Computed values

Bi on Se's site in 2H-WSe2 in P63/mmc was studied in r2SCAN+rVV10, where its number of unpaired electrons in the 0 charge state equals 1, its number of unpaired electrons in the -1 charge state equals 0.0 and its m_loc(Bi), q = 0, PAW-sphere projection equals 0.20 μ_B.
Co_Ba in tetragonal barium titanium oxide was studied in r2SCAN (remark: the perfect host is probably unstable at 0 K), where its number of unpaired electrons in the +2 charge state equals 3, its number of unpaired electrons in the +1 charge state equals 2, its number of unpaired electrons in the 0 charge state equals 3, its m_loc(Co), q = +2, PAW-sphere projection equals 2.18 μ_B, its m_loc(Co), q = +1, PAW-sphere projection equals 1.77 μ_B and its m_loc(Co), q = 0, PAW-sphere projection equals 2.61 μ_B.
Si_Ge in rutile germanium oxide in P42/mnm was studied in r2SCAN, where its number of unpaired electrons in the +1 charge state equals 1 and its number of unpaired electrons in the 0 charge state equals 0.0.
Interstitial Si in As2Se3 in C2/m was studied in r2SCAN+rVV10 (remark: the spin is unsure; a lower state may be missing), where its number of unpaired electrons in the +4 charge state equals 0.0, its number of unpaired electrons in the +2 charge state equals 0.0, its number of unpaired electrons in the +1 charge state equals 1, its number of unpaired electrons in the 0 charge state equals 0.0 and its m_loc(Si), q = +1, PAW-sphere projection equals 0.00 μ_B.
C_O in α-gallia was studied in r2SCAN (remark: the spin is unsure), where its number of unpaired electrons in the +4 charge state equals 0.0, its number of unpaired electrons in the +2 charge state equals 0.0, its number of unpaired electrons in the 0 charge state equals 2, its number of unpaired electrons in the -1 charge state equals 1, its number of unpaired electrons in the -2 charge state equals 0.0 and its m_loc(C), q = 0, PAW-sphere projection equals 0.76 μ_B.
Within r2SCAN, Mg_i in trigonal LN (remark: a lower state may be missing; the guest may have taken a host atom's site) is found to have a number of unpaired electrons in the +2 charge state of 0.0.
Cl on Te's site in 2H-MoTe2 in P63/mmc was studied in r2SCAN+rVV10, where its number of unpaired electrons in the +1 charge state equals 0.0 and its number of unpaired electrons in the 0 charge state equals 1.
Ge on Pb's site in tetragonal PbTiO3 in P4mm was studied in r2SCAN, where its number of unpaired electrons in the +2 charge state equals 0.0, its number of unpaired electrons in the +1 charge state equals 1, its number of unpaired electrons in the 0 charge state equals 0.0 and its m_loc(Ge), q = +1, PAW-sphere projection equals 0.37 μ_B.
Within r2SCAN+rVV10, Mg_Ge in cristobalite-like germanium(IV) selenide in I-42d is found to have a number of unpaired electrons in the 0 charge state of 0.0, a number of unpaired electrons in the -1 charge state of 1 and a number of unpaired electrons in the -2 charge state of 0.0.
Within r2SCAN, Cu on Si's site in GeSi3 in P-4m2 (an ordered alloy, on the 2g site with 2 Si + 2 Ge neighbours at a mean 2.38 Å) (remark: the spin is unsure) is found to have a number of unpaired electrons in the 0 charge state of 1, a number of unpaired electrons in the -1 charge state of 0.0, a number of unpaired electrons in the -2 charge state of 1, a m_loc(Cu), q = 0, PAW-sphere projection of 0.14 μ_B and a m_loc(Cu), q = -2, PAW-sphere projection of 0.12 μ_B.
As_F in alpha-aluminum trifluoride was studied in r2SCAN, where its number of unpaired electrons in the -2 charge state equals 0.0, its m_loc(As), q = +3, PAW-sphere projection equals 0.43 μ_B, its m_loc(As), q = +1, PAW-sphere projection equals 0.40 μ_B and its m_loc(As), q = -1, PAW-sphere projection equals 0.41 μ_B.
Within r2SCAN, interstitial Mo in CuAu-ordered GaAlAs2 in P-4m2 (an ordered alloy) (remark: the spin is unsure; a lower state may be missing) is found to have a number of unpaired electrons in the +2 charge state of 2, a number of unpaired electrons in the +1 charge state of 1, a number of unpaired electrons in the 0 charge state of 0.0, a m_loc(Mo), q = +2, PAW-sphere projection of 1.43 μ_B and a m_loc(Mo), q = +1, PAW-sphere projection of 0.70 μ_B.
Within r2SCAN, Cu_Ga in zinc-blende gallium(III) arsenide (remark: the spin is unsure) is found to have a number of unpaired electrons in the -1 charge state of 1, a number of unpaired electrons in the -2 charge state of 0.0 and a m_loc(Cu), q = -1, PAW-sphere projection of 0.17 μ_B.
Li on Mg's site in MgO in Fm-3m was studied in r2SCAN, where its number of unpaired electrons in the 0 charge state equals 1 and its number of unpaired electrons in the -1 charge state equals 0.0.
Within r2SCAN, interstitial Mn in ZnInGaO4 in R3m (remark: a lower state may be missing) is found to have a number of unpaired electrons in the +2 charge state of 5 and a m_loc(Mn), q = +2, PAW-sphere projection of 4.42 μ_B.
Au_Sn in tetragonal rutile stannic oxide was studied in r2SCAN (remark: the spin is unsure), where its number of unpaired electrons in the +1 charge state equals 0.0 and its number of unpaired electrons in the 0 charge state equals 1.
Li_i in dysprosium(III) oxide (Dy2O3) in Ia-3 was studied in r2SCAN (remark: a lower state may be missing), where its number of unpaired electrons in the +1 charge state equals 0.0 and its number of unpaired electrons in the 0 charge state equals 1.
Ar_i in w-aluminium nitride was studied in r2SCAN (remark: the spin is unsure; a lower state may be missing), where its number of unpaired electrons in the +2 charge state equals 0.0, its number of unpaired electrons in the +1 charge state equals 1, its number of unpaired electrons in the 0 charge state equals 0.0 and its m_loc(Ar), q = +1, PAW-sphere projection equals 0.12 μ_B.
Within r2SCAN+rVV10, Ga_Ge in alpha-germanium monoselenide in Pnma is found to have a number of unpaired electrons in the +1 charge state of 0.0, a number of unpaired electrons in the 0 charge state of 1, a number of unpaired electrons in the -1 charge state of 0.0 and a m_loc(Ga), q = 0, PAW-sphere projection of 0.23 μ_B.
Within r2SCAN+rVV10, Ga_Mo in molybdenite (molybdenum(IV) sulfide) in P63/mmc (remark: the spin is unsure; a lower state may be missing) is found to have a number of unpaired electrons in the -2 charge state of 1, a number of unpaired electrons in the -3 charge state of 0.0 and a m_loc(Ga), q = -2, PAW-sphere projection of 0.01 μ_B.
W_i in monoclinic zirconium oxide in P21/c was studied in r2SCAN (remark: the spin is unsure; a lower state may be missing), where its number of unpaired electrons in the 0 charge state equals 0.0, its m_loc(W), q = +5, PAW-sphere projection equals 0.62 μ_B, its m_loc(W), q = +3, PAW-sphere projection equals 0.64 μ_B and its m_loc(W), q = +1, PAW-sphere projection equals 0.74 μ_B.
Ar_i in alpha-aluminium oxide in R-3c was studied in r2SCAN (remark: the spin is unsure; a lower state may be missing), where its number of unpaired electrons in the +3 charge state equals 1, its number of unpaired electrons in the 0 charge state equals 0.0, its number of unpaired electrons in the -2 charge state equals 0.0 and its m_loc(Ar), q = +3, PAW-sphere projection equals 0.01 μ_B.
Na_i in ordered Hf0.5Zr0.5O2 in Cmmm was studied in r2SCAN (remark: a lower state may be missing), where its number of unpaired electrons in the +1 charge state equals 0.0 and its number of unpaired electrons in the 0 charge state equals 1.
Within r2SCAN, Sn_Se in sphalerite zinc(II) selenide (remark: the spin is unsure) is found to have a number of unpaired electrons in the +4 charge state of 0.0, a number of unpaired electrons in the -1 charge state of 1 and a number of unpaired electrons in the -2 charge state of 0.0.